DFT results

We ran DFT (r2SCAN) on TaNi5 [Cmmm, orthorhombic] and found that its ρ_calc is 11.43 g cm⁻³, its energy relative to competing phases is 28 meV/atom, its cohesion energy is 5.40 eV atom⁻¹ and its electronic DOS g(EF) is 0.72 per eV per atom.
When AgC3ON3 [Pbca] is calculated with r²SCAN+rVV10, the ρ_calc is 2.99 g cm⁻³, the energy relative to competing phases is 671 meV/atom and the cohesion energy is 5.05 eV atom⁻¹.
When La6Rh3Te [P2_1/m, monoclinic] is calculated with r²SCAN+rVV10, the ρ_calc is 7.01 g cm⁻³, the energy relative to competing phases is 32 meV/atom, the cohesion energy is 5.39 eV atom⁻¹ and the electronic DOS g(EF) is 0.66 per eV per atom.
We ran DFT (r2SCAN) on Zr5Rh2In4 [Pbam, orthorhombic] and found that its ρ_calc is 8.23 g cm⁻³, its energy relative to competing phases is -37 meV/atom, its cohesion energy is 5.09 eV atom⁻¹ and its electronic DOS g(EF) is 0.27 per eV per atom.
When Nd3GdAl4O12 [Pm, monoclinic] is calculated with DFT (r2SCAN), the ρ_calc is 7.01 g cm⁻³ and the energy relative to competing phases is 4 meV/atom.
We ran r²SCAN+rVV10 on ordered InAs0.25P0.75 [Amm2, orthorhombic] and found that its ρ_calc is 4.98 g cm⁻³, its energy relative to competing phases is 4 meV/atom and its cohesion energy is 3.38 eV atom⁻¹.
When HgCr2S4 [Fd-3m] is calculated with DFT (r2SCAN), the ρ_calc is 5.27 g cm⁻³, the energy relative to competing phases is -39 meV/atom and the cohesion energy is 3.60 eV atom⁻¹. When it is measured, the density is 5.32 g/cm³ (spinel).
When Tm4Ru3Zn [Im-3m] is calculated with DFT (r2SCAN), the ρ_calc is 11.38 g cm⁻³, the energy relative to competing phases is 33 meV/atom and the electronic DOS g(EF) is 0.56 per eV per atom.
We ran DFT-PBEsol on CrZr31N32 [Pm-3m, cubic] and found that its ρ_calc is 7.38 g cm⁻³, its energy relative to competing phases is 22 meV/atom and its electronic DOS g(EF) is 0.32 per eV per atom.
We ran DFT (r2SCAN) on orthorhombic magnesium silicon nitride [Pna2_1, orthorhombic] and found that its ρ_calc is 3.15 g cm⁻³, its energy relative to competing phases is -215 meV/atom and its cohesion energy is 5.36 eV atom⁻¹. In the lab, it shows a density of 3.12 g/cm³ (X-ray density, X-ray powder diffraction).
When PtCrSbO6 [P42nm] is calculated with r²SCAN+U, the ρ_calc is 7.91 g cm⁻³ and the energy relative to competing phases is 0 meV/atom.
When Nb4As3 [Cmcm, orthorhombic] is calculated with DFT (r2SCAN), the ρ_calc is 8.08 g cm⁻³, the energy relative to competing phases is 24 meV/atom, the cohesion energy is 5.61 eV atom⁻¹ and the electronic DOS g(EF) is 0.50 per eV per atom.
When MoAlSi [P3_212, trigonal] is calculated with DFT (r2SCAN), the ρ_calc is 5.90 g cm⁻³, the energy relative to competing phases is 17 meV/atom, the cohesion energy is 5.03 eV atom⁻¹ and the electronic DOS g(EF) is 0.54 per eV per atom.
We ran DFT (r2SCAN) on ordered In0.5Al0.5P [P-4m2, tetragonal] and found that its ρ_calc is 3.69 g cm⁻³, its energy relative to competing phases is 14 meV/atom and its cohesion energy is 3.74 eV atom⁻¹.
We ran DFT (r2SCAN) on Fe2Co3Ga [P-3m1, trigonal] and found that its ρ_calc is 8.67 g cm⁻³, its energy relative to competing phases is 5 meV/atom, its cohesion energy is 4.64 eV atom⁻¹ and its electronic DOS g(EF) is 0.19 per eV per atom.
We ran DFT (LDA) on Ti5Sn3 [P63/mcm] and found that its ρ_calc is 6.88 g cm⁻³, its energy relative to competing phases is 2 meV/atom and its electronic DOS g(EF) is 0.71 per eV per atom.